{"compound": "wurtzite AlN", "system": "magnesium–vacancy complex (Mg_Al–V_Al), total spin moment of 2 μB in the 0 charge state and 3 μB in the -1 charge state", "method": "r²SCAN", "remark": "the spin is unsure; may be a broken-symmetry spin state", "mass-weighted displacement ΔQ between the charge states (0/-1) [amu^½ Å]": 0.81, "largest displacement of an atom between the charge states (0/-1) [Å]": 0.07}
{"compound": "amorphous In-Ga-Zn oxide (In:Ga:Zn = 1:3:6)", "system": "O atom (neighbours Ga at 1.83 Å (which has 4 O), Ga at 1.89 Å (4 O), In at 2.25 Å (6 O)), defect-free, quenched sample 5, 1 eV broadening, energy scale calibrated to ZnO's measured peak", "method": "r2SCAN with a full core hole", "remark": "such values missed their lab check; a learned potential made the glass", "onset of the O K-edge absorption (where the cross-section reaches 0.25 Mb) [eV]": 532.52, "centroid of the O K-edge absorption (over 528 to 548 eV) [eV]": 538.54, "peak energy of the O K-edge absorption (1st of 2 peaks) [eV]": 534.3, "peak energy of the O K-edge absorption (2nd of 2 peaks) [eV]": 545.5}
{"compound": "Al substituting for Si at the coincidence interface of C54 TiSi2(001) with bcc Ta(110)", "system": "one solute atom per 1.18 nm², matched at 6:15 surface cells, rotated by 10.7°, Ta strained by 1.6% and 0.2%, with a the shortest axis and c the longest", "method": "r²SCAN", "remark": "not checked against measurements; an idealized interface, with no sites tried inside the Ta; the conductor would break within itself first", "free-surface segregation energy from a substitutional site in bulk TiSi2 (negative if bound) (solute on the TiSi2 fracture surface) [eV]": -0.69}
{"compound": "amorphous multicomponent oxide with In, Ga and Zn cations in a mole ratio of 4:1:1", "system": "O atom (bonded to 2 In, 1 Ga and 1 Zn; 2.91 Å from the defect) at an O vacancy holding one H (charge +1; as H on metal; the missing O was bonded to 2 In and 1 Ga; nearest metals Ga at 1.7 Å, In at 2.4 Å, In at 2.6 Å, In at 3.3 Å and In at 3.6 Å)", "method": "HSE06 on r2SCAN geometries", "remark": "such values missed their lab check; a learned potential made the glass", "quadrupole coupling C_Q of ¹⁷O [MHz]": -3.52}